DFT (r2SCAN) gives the (10-2) surface of CsTlZnSiTe4 (C2/c) a surface energy of 0.14 J m⁻².

DFT (r2SCAN) predicts that Pd3AuSb6Te2 (#148) has a computed E_g of 0.00 eV.